Calculated properties

Q: What does r2SCAN give for interstitial cobalt diffusion in HZO (HfZrO4) in Pc (an ordered alloy, path: the lowest for long-range travel along one line, charge +3) (remark: a change of spin could lower the barrier; a rival form or path lies close; not checked against measurements)?
A: The activation volume for migration (positive when the barrier increases with pressure) is 0.1 Å³.

Task: estimate the HSE06 result for interstitial cobalt diffusion in diamond cubic silicon in Fd-3m (path: the lowest for long-range travel, charge +1) (remark: the same calculation in r2SCAN missed its lab check).
Answer: activation volume for migration (positive when the barrier increases with pressure) 4.2 Å³, lowest slope of migration energy vs. tensile biaxial strain in the (001) plane among hop orientations -39 meV/%, biaxial strain sensitivity of the activation energy for migration, (001) plane, tension positive, signed maximum over orientations -28 meV/%, lower limit over orientations of the slope of hopping barrier versus tensile strain, uniaxial loading along [110] -24 meV/% and largest (most positive) strain coefficient of the migration energy among orientations, under uniaxial tension along [110] -13 meV/%

Q: What does HSE06 give for the nitrogen–vacancy pair moving on the silicon sublattice in 3C-silicon carbide in F-43m (path: the lowest for long-range travel, charge -1) (remark: a rival form or path lies close; not checked against measurements)?
A: The activation volume for migration (positive when the barrier increases with pressure) is 9.3 Å³, the lowest slope of migration energy vs. tensile biaxial strain in the (001) plane among hop orientations is -244 meV/%, the biaxial strain sensitivity of the activation energy for migration, (001) plane, tension positive, signed maximum over orientations is -82 meV/%, the lower limit over orientations of the slope of hopping barrier versus tensile strain, uniaxial loading along [110] is -252 meV/% and the largest (most positive) strain coefficient of the migration energy among orientations, under uniaxial tension along [110] is 165 meV/%.

Q: What does PBEsol give for the selenium–vacancy pair moving on the germanium sublattice in diamond-cubic germanium (path: the lowest for long-range travel, charge -2) (remark: the same calculation in r2SCAN missed its lab check)?
A: The activation volume for migration (positive when the barrier increases with pressure) is -2.6 Å³, the lowest slope of migration energy vs. tensile biaxial strain in the (001) plane among hop orientations is 4 meV/%, the biaxial strain sensitivity of the activation energy for migration, (001) plane, tension positive, signed maximum over orientations is 18 meV/%, the lower limit over orientations of the slope of hopping barrier versus tensile strain, uniaxial loading along [110] is -22 meV/% and the largest (most positive) strain coefficient of the migration energy among orientations, under uniaxial tension along [110] is 38 meV/%.

Task: estimate the r2SCAN result for the titanium–vacancy pair moving on the hafnium sublattice in hafnium oxide (HfO2) in Pca21 (path: the lowest for long-range travel along one line, charge -4) (remark: a rival form or path lies close; not checked against measurements).
Answer: activation volume for migration (positive when the barrier increases with pressure) -4.0 Å³, dE_m/dε for in-plane biaxial strain, (001) plane (ε > 0 in tension) 115 meV/% and strain derivative of the migration barrier for uniaxial stress along [100] (tensile strain positive) 14 meV/%

Task: estimate the PBEsol result for interstitial chlorine diffusion in cubic diamond (carbon) (path: the lowest for long-range travel, charge +1) (remark: the same calculation in r2SCAN missed its lab check).
Answer: activation volume for migration (positive when the barrier increases with pressure) -0.1 Å³, lowest slope of migration energy vs. tensile biaxial strain in the (001) plane among hop orientations -186 meV/%, biaxial strain sensitivity of the activation energy for migration, (001) plane, tension positive, signed maximum over orientations 342 meV/%, lower limit over orientations of the slope of hopping barrier versus tensile strain, uniaxial loading along [110] -118 meV/% and largest (most positive) strain coefficient of the migration energy among orientations, under uniaxial tension along [110] 258 meV/%

Q: What does PBEsol give for Fe migration by the interstitial mechanism in InGaZnO4 in P2/m (with its cations ordered, path: the lowest for long-range travel along one line, charge +2) (remark: a rival form or path lies close; not checked against measurements)?
A: The activation volume for migration (positive when the barrier increases with pressure) is -3.0 Å³.

Q: What does PBEsol give for the calcium–vacancy pair moving on the zinc sublattice in wurtzite zinc oxide in P63mc (path: the lowest for long-range travel within one plane, charge -2) (remark: a rival form or path lies close; not checked against measurements)?
A: The activation volume for migration (positive when the barrier increases with pressure) is 1.1 Å³, the dE_m/dε for in-plane biaxial strain, (001) plane (ε > 0 in tension) is 108 meV/%, the lower limit over orientations of the slope of hopping barrier versus tensile strain, uniaxial loading along [100] is 23 meV/% and the largest (most positive) strain coefficient of the migration energy among orientations, under uniaxial tension along [100] is 38 meV/%.